First-principles data

Formula  Symmetry  Case  Theory  Result  measured
inverse trirutile Cr2TeO6  -  -  PBE+U  lattice parameter along the a axis 4.630 angstrom; length of lattice vector c 9.185 angstrom  a = 4.546, c = 9.014 Å (trirutile)
As1 Nb1 S4  #82  on the lattice of SbNbS4  PBEsol  nearest-neighbor distance averaged over all atoms 2.308 angstrom; mean bond length between the As site and its 4 nearest neighbours 2.400 angstrom  -
ordered In0.8Ga0.2Sb  #44  -  PBE  formation energy from the elements -0.1 eV per atom  -
NbMoSe3S  P3m1  +3% biaxial strain in the (0001) plane, other dimensions held  PBEsol  DOS(EF) 0.533 states/eV per atom  -